Simulation summary

the paramontroseite vanadium(IV) oxide(100) surface (18.5 Å slab) was studied in WC, where its magnetic moment per atom equals 0.3 μB/atom.
the hexagonal Sc$_2$Co$_3$Al(10$\bar{1}$0) surface [P6$_3$/mmc, No. 194] (8.7 Å slab) was studied in r²SCAN (remark: doubtful), where its magnetic moment per atom equals 0.6 μB/atom.
the tetragonal VSnO$_4$(100) surface [I4$_1$md, No. 109] (9.8 Å slab) was studied in HSE06, where its magnetic moment per atom equals 0.2 μB/atom.
Within v2-sregTM, a nanosheet of rhombohedral VSb$_3$Se$_8$ [R$\bar{3}$m, No. 166] (1-layer slab) is found to have a magnetic moment per atom of 0.1 μB/atom.
Within r2SCAN+rVV10, trigonal Co$_2$Pt$_3$Ni [P$\bar{3}$m1, No. 164] is found to have a magnetic moment per atom of 1.0 μB/atom.
Within r²SCAN, monoclinic V$_3$SeS$_3$ [Cm, No. 8] (remark: doubtful: the cells may be in different spin or electronic states, so their differences needn't come from the stated change) is found to have a magnetic moment per atom of 1.0 μB/atom.
Within vdW-DF-C09, the (001) surface of cubic elemental iron (Fe) [Fm$\bar{3}$m, No. 225] (3.4 Å slab) (remark: doubtful) is found to have a magnetic moment per atom of 2.7 μB/atom.
A slab model of the (10$\bar{1}$0) surface of BaSr (~11 Å thick, outermost Ba replaced by Eu) was studied in HSE06, where its magnetic moment per atom equals 1.3 μB/atom.
Within HSEsol, the trigonal LaIrSbO$_6$(11$\bar{2}$0) surface [P312, No. 149] (10.6 Å slab) is found to have a magnetic moment per atom of 0.1 μB/atom.
the hcp nickel(10$\bar{1}$1) surface (3.7 Å slab) was studied in PBEsol, where its magnetic moment per atom equals 0.7 μB/atom.
Within r²SCAN, the tetragonal Ni$_5$Cu(110) surface [P4/mmm, No. 123] (5.2 Å slab) (remark: doubtful) is found to have a magnetic moment per atom of 0.7 μB/atom.
Within r²SCAN, trigonal Rb$_2$MgCrH$_6$ [P$\bar{3}$m1, No. 164] is found to have a magnetic moment per atom of 0.2 μB/atom.
A (100) film of Pt4Ni4Ga (about 8 Å thick (on the ordered crystal's own axes)) was studied in PBEsol (remark: doubtful), where its magnetic moment per atom equals 0.3 μB/atom.
Within PBEsol, orthorhombic BaSrLa$_2$V$_2$O$_8$ [Amm2, No. 38] is found to have a magnetic moment per atom of 0.3 μB/atom.
the orthorhombic CoNi(010) surface [Pnma, No. 62] (7.9 Å slab) was studied in PBEsol, where its magnetic moment per atom equals 1.2 μB/atom.
tetragonal B2 Co2 Sm1 [I4/mmm] was studied in optB86b-vdW+U, where its magnetic moment per atom equals 1.2 μB/atom.
the tetragonal Co$_3$Si(101) surface [I4/mcm, No. 140] (4.0 Å slab) was studied in LDA, where its magnetic moment per atom equals 0.9 μB/atom.
Within HSE06, a (110) film of MgZrAg (about 12 Å thick (on the ordered crystal's own axes), with Cu for the outermost Ag) is found to have a magnetic moment per atom of 0.1 μB/atom.
tetragonal ErV$_2$Ga$_4$ [I4/mmm, No. 139] was studied in vdW-DF2, where its magnetic moment per atom equals 0.4 μB/atom.
Within HSE06, the (001) surface of orthorhombic europium dihydride (EuH$_2$) [Pnma, No. 62] (6.9 Å slab) is found to have a magnetic moment per atom of 2.3 μB/atom.
the cubic ZrFeRhGa(110) surface [F$\bar{4}$3m, No. 216] (6.5 Å slab) was studied in r²SCAN, where its magnetic moment per atom equals 0.5 μB/atom.
tetragonal Y$_2$MnAsO$_8$ [I$\bar{4}$m2, No. 119] was studied in LDA, where its magnetic moment per atom equals 0.2 μB/atom.
Within PBEsol+U, DyVO4 [I41/amd] is found to have a magnetic moment per atom of 0.8 μB/atom.
the trigonal Mo$_3$MnAl$_2$C$_2$(11$\bar{2}$0) surface [P3m1, No. 156] (7.4 Å slab) was studied in PBEsol, where its magnetic moment per atom equals 0.3 μB/atom.